Zr₃MgN₄ (I4/mmm), (101) slab, a half-occupied layer of MgN termination above ZrN / r2SCAN / work function: 2.39 eV